{"compound": "3C-SiC", "space_group": "F-43m, #216", "system": "Ti_{Si}, neutral, 1e20 defects/cm³", "method": "HSE06 (partly with r2SCAN force constants) + T-matrix and Boltzmann transport", "remark": "the same calculation in r2SCAN missed its lab check; from a small supercell, whose images affect the defect strongly", "mean defect-induced phonon scattering rate at 2 THz [ns⁻¹]": 0.17, "mean defect-induced phonon scattering rate at 3 THz [ns⁻¹]": 1.0, "mean defect-induced phonon scattering rate at 4 THz [ns⁻¹]": 4.2, "mean defect-induced phonon scattering rate at 6 THz [ns⁻¹]": 83, "mean defect-induced phonon scattering rate at 8 THz [ns⁻¹]": 140, "mean defect-induced phonon scattering rate at 12 THz [ns⁻¹]": 49}
{"compound": "argutite (GeO2)", "system": "P_{Ge}, charge +1, no free-carrier scattering, 1e20 defects/cm³", "method": "r2SCAN + T-matrix and Boltzmann transport", "remark": "this method missed its lab check on dopants that give free carriers; the defect's scattering is probably a little low", "mean defect-induced phonon scattering rate at 1.5 THz [ns⁻¹]": 0.17, "mean defect-induced phonon scattering rate at 2 THz [ns⁻¹]": 0.55, "mean defect-induced phonon scattering rate at 3 THz [ns⁻¹]": 3.1, "mean defect-induced phonon scattering rate at 4 THz [ns⁻¹]": 13, "mean defect-induced phonon scattering rate at 6 THz [ns⁻¹]": 58, "mean defect-induced phonon scattering rate at 8 THz [ns⁻¹]": 81}
{"compound": "B4 ZnO", "system": "C_{Zn}, charge +2, C relaxed off the site, no free-carrier scattering, 1e20 defects/cm³", "method": "HSE06 (partly with r2SCAN force constants) + T-matrix and Boltzmann transport", "remark": "the same calculation in r2SCAN missed its lab check on dopants that give free carriers; the defect's scattering is probably a little low; rough, as an atom is too loosely held to be harmonic", "mean defect-induced phonon scattering rate at 1.5 THz [ns⁻¹]": 190, "mean defect-induced phonon scattering rate at 2 THz [ns⁻¹]": 140, "mean defect-induced phonon scattering rate at 3 THz [ns⁻¹]": 120, "mean defect-induced phonon scattering rate at 4 THz [ns⁻¹]": 130}
{"compound": "ZnInGaO4", "space_group": "R3m", "system": "Sn on In's site, ordered model, charge +1, no free-carrier scattering, 1e20 defects/cm³", "method": "HSE06 (partly with r2SCAN force constants) + T-matrix and Boltzmann transport", "remark": "the same calculation in r2SCAN missed its lab check on dopants that give free carriers; the defect's scattering is probably a little low; the real, disordered material conducts heat much less well", "mean defect-induced phonon scattering rate at 0.5 THz [ns⁻¹]": 0.0026, "mean defect-induced phonon scattering rate at 1 THz [ns⁻¹]": 0.035, "mean defect-induced phonon scattering rate at 1.5 THz [ns⁻¹]": 0.15, "mean defect-induced phonon scattering rate at 2 THz [ns⁻¹]": 0.43, "mean defect-induced phonon scattering rate at 3 THz [ns⁻¹]": 34, "mean defect-induced phonon scattering rate at 4 THz [ns⁻¹]": 13}
{"compound": "zinc-blende BAs", "system": "Co_{B}, charge -1, 3 unpaired electrons, no free-carrier scattering, 1e20 defects/cm³", "method": "r2SCAN + T-matrix and Boltzmann transport", "remark": "this method missed its lab check on dopants that give free carriers; leaves out scattering by the defect's spin or reorientation", "mean defect-induced phonon scattering rate at 1.5 THz [ns⁻¹]": 0.32, "mean defect-induced phonon scattering rate at 2 THz [ns⁻¹]": 1.2, "mean defect-induced phonon scattering rate at 3 THz [ns⁻¹]": 15, "mean defect-induced phonon scattering rate at 4 THz [ns⁻¹]": 150, "mean defect-induced phonon scattering rate at 6 THz [ns⁻¹]": 62, "mean defect-induced phonon scattering rate at 8 THz [ns⁻¹]": 35}
{"compound": "C", "space_group": "Fd-3m", "system": "La on C's site, charge -1, no free-carrier scattering, 1e20 defects/cm³", "method": "HSE06 (partly with r2SCAN force constants) + T-matrix and Boltzmann transport", "remark": "the same calculation in r2SCAN missed its lab check on dopants that give free carriers; from a small supercell, whose images affect the defect strongly", "mean defect-induced phonon scattering rate at 4 THz [ns⁻¹]": 720, "mean defect-induced phonon scattering rate at 6 THz [ns⁻¹]": 64, "mean defect-induced phonon scattering rate at 8 THz [ns⁻¹]": 43, "mean defect-induced phonon scattering rate at 12 THz [ns⁻¹]": 70, "mean defect-induced phonon scattering rate at 16 THz [ns⁻¹]": 140, "mean defect-induced phonon scattering rate at 24 THz [ns⁻¹]": 160}
{"compound": "beta-Ga2O3", "space_group": "C2/m", "system": "B on Ga's site, tetrahedral Ga site, neutral, B relaxed off the site, 1e20 defects/cm³", "method": "PBEsol (partly with r2SCAN force constants) + T-matrix and Boltzmann transport", "remark": "the same calculation in r2SCAN missed its lab check", "mean defect-induced phonon scattering rate at 1.5 THz [ns⁻¹]": 2.1, "mean defect-induced phonon scattering rate at 2 THz [ns⁻¹]": 7.2, "mean defect-induced phonon scattering rate at 3 THz [ns⁻¹]": 30, "mean defect-induced phonon scattering rate at 4 THz [ns⁻¹]": 59, "mean defect-induced phonon scattering rate at 6 THz [ns⁻¹]": 100}
{"compound": "zinc-blende AlP", "space_group": "F-43m, #216", "system": "As_{Al}, neutral, 1e20 defects/cm³", "method": "PBEsol (partly with r2SCAN force constants) + T-matrix and Boltzmann transport", "remark": "the same calculation in r2SCAN missed its lab check; from a small supercell, whose images affect the defect strongly", "mean defect-induced phonon scattering rate at 1 THz [ns⁻¹]": 1.3, "mean defect-induced phonon scattering rate at 1.5 THz [ns⁻¹]": 9.5, "mean defect-induced phonon scattering rate at 2 THz [ns⁻¹]": 77, "mean defect-induced phonon scattering rate at 3 THz [ns⁻¹]": 180, "mean defect-induced phonon scattering rate at 4 THz [ns⁻¹]": 81, "mean defect-induced phonon scattering rate at 6 THz [ns⁻¹]": 54}
{"compound": "MgO", "space_group": "Fm-3m", "system": "Nb on Mg's site, charge +3, no free-carrier scattering, 1e20 defects/cm³", "method": "r2SCAN + T-matrix and Boltzmann transport", "remark": "this method missed its lab check on dopants that give free carriers; the defect's scattering is probably a little low", "mean defect-induced phonon scattering rate at 2 THz [ns⁻¹]": 1.1, "mean defect-induced phonon scattering rate at 3 THz [ns⁻¹]": 7.3, "mean defect-induced phonon scattering rate at 4 THz [ns⁻¹]": 56, "mean defect-induced phonon scattering rate at 6 THz [ns⁻¹]": 180, "mean defect-induced phonon scattering rate at 8 THz [ns⁻¹]": 160, "mean defect-induced phonon scattering rate at 12 THz [ns⁻¹]": 230}
{"compound": "β-Si3N4", "space_group": "P63/m", "system": "Au on Si's site, charge -3, Au relaxed off the site, no free-carrier scattering, 1e20 defects/cm³", "method": "HSE06 (partly with r2SCAN force constants) + T-matrix and Boltzmann transport", "remark": "the same calculation in r2SCAN missed its lab check on dopants that give free carriers; the defect's scattering is probably a little low; this method makes the pure crystal's conductivity far too high", "mean defect-induced phonon scattering rate at 2 THz [ns⁻¹]": 190, "mean defect-induced phonon scattering rate at 3 THz [ns⁻¹]": 250, "mean defect-induced phonon scattering rate at 4 THz [ns⁻¹]": 76, "mean defect-induced phonon scattering rate at 6 THz [ns⁻¹]": 210, "mean defect-induced phonon scattering rate at 8 THz [ns⁻¹]": 240, "mean defect-induced phonon scattering rate at 12 THz [ns⁻¹]": 210}
{"compound": "diamond-cubic Ge", "space_group": "Fd-3m, #227", "system": "Se_{Ge}, neutral, 1e20 defects/cm³", "method": "PBEsol (partly with r2SCAN force constants) + T-matrix and Boltzmann transport", "remark": "the same calculation in r2SCAN missed its lab check; rough, as its electronic state depends on the k-points; the host's gap nearly or wholly closes in this functional; the force constants are rough", "mean defect-induced phonon scattering rate at 0.5 THz [ns⁻¹]": 0.10, "mean defect-induced phonon scattering rate at 1 THz [ns⁻¹]": 2.2, "mean defect-induced phonon scattering rate at 1.5 THz [ns⁻¹]": 27, "mean defect-induced phonon scattering rate at 2 THz [ns⁻¹]": 49, "mean defect-induced phonon scattering rate at 3 THz [ns⁻¹]": 35, "mean defect-induced phonon scattering rate at 4 THz [ns⁻¹]": 32}
{"compound": "wurtzite AlN", "system": "Mo_{i}, neutral, 1e20 defects/cm³", "method": "PBEsol (partly with r2SCAN force constants) + T-matrix and Boltzmann transport", "remark": "the same calculation in r2SCAN missed its lab check; from a small supercell, whose images affect the defect strongly", "mean defect-induced phonon scattering rate at 2 THz [ns⁻¹]": 2.2, "mean defect-induced phonon scattering rate at 3 THz [ns⁻¹]": 13, "mean defect-induced phonon scattering rate at 4 THz [ns⁻¹]": 47, "mean defect-induced phonon scattering rate at 6 THz [ns⁻¹]": 180, "mean defect-induced phonon scattering rate at 8 THz [ns⁻¹]": 180, "mean defect-induced phonon scattering rate at 12 THz [ns⁻¹]": 210}
{"compound": "c-Si", "system": "Ta_{Si}, charge -1, 2 unpaired electrons, no free-carrier scattering, 1e20 defects/cm³", "method": "HSE06 (partly with r2SCAN force constants) + T-matrix and Boltzmann transport", "remark": "the same calculation in r2SCAN missed its lab check on dopants that give free carriers; leaves out scattering by the defect's spin or reorientation; from a small supercell, whose images affect the defect strongly", "mean defect-induced phonon scattering rate at 1 THz [ns⁻¹]": 1.5, "mean defect-induced phonon scattering rate at 1.5 THz [ns⁻¹]": 23, "mean defect-induced phonon scattering rate at 2 THz [ns⁻¹]": 820, "mean defect-induced phonon scattering rate at 3 THz [ns⁻¹]": 77, "mean defect-induced phonon scattering rate at 4 THz [ns⁻¹]": 190, "mean defect-induced phonon scattering rate at 6 THz [ns⁻¹]": 130}
{"compound": "BN", "space_group": "F-43m, #216", "system": "O_{i}, neutral, 1e20 defects/cm³", "method": "HSE06 (partly with r2SCAN force constants) + T-matrix and Boltzmann transport", "remark": "the same calculation in r2SCAN missed its lab check; from a small supercell, whose images affect the defect strongly", "mean defect-induced phonon scattering rate at 3 THz [ns⁻¹]": 0.20, "mean defect-induced phonon scattering rate at 4 THz [ns⁻¹]": 0.75, "mean defect-induced phonon scattering rate at 6 THz [ns⁻¹]": 8.3, "mean defect-induced phonon scattering rate at 8 THz [ns⁻¹]": 170, "mean defect-induced phonon scattering rate at 12 THz [ns⁻¹]": 95, "mean defect-induced phonon scattering rate at 16 THz [ns⁻¹]": 100}
{"compound": "c-In2O3", "system": "La_{In}, C2-symmetric In site, neutral, 1e20 defects/cm³", "method": "PBEsol (partly with r2SCAN force constants) + T-matrix and Boltzmann transport", "remark": "the same calculation in r2SCAN missed its lab check", "mean defect-induced phonon scattering rate at 0.5 THz [ns⁻¹]": 0.022, "mean defect-induced phonon scattering rate at 1 THz [ns⁻¹]": 0.41, "mean defect-induced phonon scattering rate at 1.5 THz [ns⁻¹]": 3.6, "mean defect-induced phonon scattering rate at 2 THz [ns⁻¹]": 37, "mean defect-induced phonon scattering rate at 3 THz [ns⁻¹]": 47, "mean defect-induced phonon scattering rate at 4 THz [ns⁻¹]": 32}
{"compound": "zinc-blende InP", "system": "B_{In}, neutral, 1e20 defects/cm³", "method": "r2SCAN + T-matrix and Boltzmann transport", "remark": "this method missed its lab check", "mean defect-induced phonon scattering rate at 0.5 THz [ns⁻¹]": 0.083, "mean defect-induced phonon scattering rate at 1 THz [ns⁻¹]": 1.8, "mean defect-induced phonon scattering rate at 1.5 THz [ns⁻¹]": 15, "mean defect-induced phonon scattering rate at 2 THz [ns⁻¹]": 49, "mean defect-induced phonon scattering rate at 3 THz [ns⁻¹]": 71}
{"compound": "alpha-Al2O3", "system": "P_{Al}, neutral, 1e20 defects/cm³", "method": "PBEsol (partly with r2SCAN force constants) + T-matrix and Boltzmann transport", "remark": "the same calculation in r2SCAN missed its lab check", "mean defect-induced phonon scattering rate at 2 THz [ns⁻¹]": 0.79, "mean defect-induced phonon scattering rate at 3 THz [ns⁻¹]": 5.3, "mean defect-induced phonon scattering rate at 4 THz [ns⁻¹]": 29, "mean defect-induced phonon scattering rate at 6 THz [ns⁻¹]": 180, "mean defect-induced phonon scattering rate at 8 THz [ns⁻¹]": 140, "mean defect-induced phonon scattering rate at 12 THz [ns⁻¹]": 130}
{"compound": "zinc-blende GeSi", "space_group": "F-43m, #216", "system": "P_{Ge}, ordered model, charge +1, no free-carrier scattering, 1e20 defects/cm³", "method": "PBEsol (partly with r2SCAN force constants) + T-matrix and Boltzmann transport", "remark": "the same calculation in r2SCAN missed its lab check on dopants that give free carriers; the real, disordered material conducts heat much less well", "mean defect-induced phonon scattering rate at 0.5 THz [ns⁻¹]": 0.0044, "mean defect-induced phonon scattering rate at 1 THz [ns⁻¹]": 0.072, "mean defect-induced phonon scattering rate at 1.5 THz [ns⁻¹]": 0.40, "mean defect-induced phonon scattering rate at 2 THz [ns⁻¹]": 2.0, "mean defect-induced phonon scattering rate at 3 THz [ns⁻¹]": 32, "mean defect-induced phonon scattering rate at 4 THz [ns⁻¹]": 57}
{"compound": "wurtzite GaN", "space_group": "P63mc", "system": "Cd on Ga's site, charge -1, no free-carrier scattering, 1e20 defects/cm³", "method": "r2SCAN + T-matrix and Boltzmann transport", "remark": "this method missed its lab check on dopants that give free carriers; the defect's scattering is probably a little low", "mean defect-induced phonon scattering rate at 1 THz [ns⁻¹]": 0.072, "mean defect-induced phonon scattering rate at 1.5 THz [ns⁻¹]": 0.48, "mean defect-induced phonon scattering rate at 2 THz [ns⁻¹]": 2.6, "mean defect-induced phonon scattering rate at 3 THz [ns⁻¹]": 140, "mean defect-induced phonon scattering rate at 4 THz [ns⁻¹]": 58, "mean defect-induced phonon scattering rate at 6 THz [ns⁻¹]": 44}